First-principles data

Within WC, Ta2Te2Se3S3 (space group Pm) ((1+1) SL) is found to have a theoretical band-gap energy of 0.00 eV.
Within WC, TiNbPt2Si2 (space group P2_1/c) ((2+2) SL) (remark: doubtful: the average over energy may be far from the value at the Fermi level itself, and can even change the other way) is found to have an average DOS within approximately ±0.4 eV of the Fermi level of 0.555 states/eV per atom.
scandium orthoaluminate (space group Pm-3m) was studied in MACE-MPA-0 (machine-learned potential), where its Poisson's ratio νH in the Hill approximation equals 0.258, its vL (polycrystal) equals 9.599 km/s, its isotropic aggregate VS equals 5.480 km/s and its Debye temperature ΘD from the average sound velocity equals 853.5 K. Measurements on ScAlO3 (Pnma) find a transverse speed of sound of 4.86 km/s (polycrystal, bulk density 4.15 g/cm3). Measurements on ScAlO3 (perovskite, Pnma) find a longitudinal speed of sound of 10.08 km/s (isotropic aggregate).
Within rVV10, FeCoPt6 (space group Fm-3m) ((1+1) SL) is found to have a volume per atom of 15.2 Å³/atom.
Ti2Pd2SiGe (space group P2_1/m) ((2+2) SL) was studied in AM05 (remark: doubtful: the average over energy may be far from the value at the Fermi level itself, and can even change the other way), where its average DOS within approximately ±0.4 eV of the Fermi level equals 0.466 states/eV per atom.
TaFe2Pt (space group P4/mmm) was studied in vdW-DF (remark: doubtful: it includes the strain energy of another functional's geometry), where its formation energy equals -0.24 eV atom⁻¹.
Cu2Al3 (space group P-3m1) was studied in HSE06, where its volume per atom equals 14.8 Å³/atom.
A two-dimensional crystal of HfSSe (bilayer, parallel stacking, Se over Hf) was studied in PBE0@PBE, where its theoretical band-gap energy equals 2.20 eV.
SnPbSb2O4Cl2 (space group Amm2) was studied in MACE-MPA-0 (machine-learned potential), where its volume per atom equals 19.6 Å³/atom.
CoPdPt6Ge4 (space group Pm) was studied in MS-PBEl, where its average DOS within approximately ±0.4 eV of the Fermi level equals 0.335 states/eV per atom.
Within WC, Eu2HFCl2 (space group P-4m2) (1 + 1 superlattice) is found to have a CBM effective mass of 0.70 m_e.
CoNiPt2 (space group Pmmm) ((1+1) SL) was studied in LDA, where its total magnetic moment per atom equals 0.73 Bohr magnetons per atom.
Within HSE06, Mg5Y (space group Cmmm) is found to have an average DOS within approximately ±0.4 eV of the Fermi level of 0.469 states/eV per atom.
NiPtZn6 (space group P4/mmm) ((1+1) SL) was studied in HSE06, where its average DOS within approximately ±0.4 eV of the Fermi level equals 0.197 states/eV per atom.
Within LDA, Li2Au2Ni (space group P4/mmm) ((1+1) SL) (remark: doubtful: it includes the strain energy of another functional's geometry) is found to have a formation energy of -0.21 eV atom⁻¹.
TiGaRuIr (space group F-43m) ((1+1) SL) was studied in vdW-DF2, where its theoretical band-gap energy equals 0.00 eV.
BeHgSiGeAs4 (space group I-4) ((3+3) SL) was studied in r2SCAN, where its volume per atom equals 21.9 Å³/atom.
bismuth sesquioxide (space group P-3m1) was studied in HSE06, where its theoretical band-gap energy equals 2.02 eV. As measured, Bi2O3 (phase not stated) has a band gap of 2.8 eV (n-type electrode).
Ca2LaGeN (space group P4/mmm) was studied in BLYP, where its volume per atom equals 24.2 Å³/atom.
Within r2SCAN, Pb3SeSI2 (space group P2/m) (2 + 2 superlattice) is found to have a formation energy of -0.77 eV atom⁻¹.
Pt2Pd2SiGe (space group P4mm) ((1+1) SL) was studied in LDA (remark: doubtful: it includes the strain energy of another functional's geometry), where its formation energy equals -0.52 eV atom⁻¹.
Within TASK, Pb2H2O2ClBr (space group P3m1) is found to have a hole eff. mass (directional harmonic avg.) of 1.929 m_e and a median optical transition energy of 7.904 eV.
Within r2SCAN, Ba2ZnHgO4 (space group P2_1/m) ((2+2) SL) is found to have a median optical transition energy of 7.459 eV.
Nb2WAl (space group P4/mmm) was studied in PBEsol, where its formation energy equals -0.11 eV atom⁻¹.
Within MVS, AlAg (space group P-3m1) ((4+4) SL) is found to have an average DOS within approximately ±0.4 eV of the Fermi level of 0.268 states/eV per atom.
Within r2SCAN, zircon gadolinium orthovanadate (remark: doubtful) is found to have a hole eff. mass (directional harmonic avg.) of 6.497 m_e.
Cr2Ga (space group I4/mmm) was studied in PBEsol, where its formation energy equals -0.06 eV atom⁻¹.
Within PBEsol, V6MoFe (space group Pm-3) is found to have a volume per atom of 12.9 Å³/atom.
Zn2TeSe (space group I-42d) was studied in Stillinger-Weber (force field), where its incompressibility equals 75 GPa.
Y2Ir2Zn (space group Immm) was studied in SevenNet-0 (machine-learned potential), where its Debye temperature ΘD from the average sound velocity equals 204.6 K.
BaSr3In4As2P2 (space group I4mm) ((1+1) SL) was studied in HISS, where its average DOS within approximately ±0.4 eV of the Fermi level equals 0.174 states/eV per atom.
Within r2SCAN, Hf2NiCu3Ga2 (space group P3m1) is found to have a volume per atom of 14.6 Å³/atom.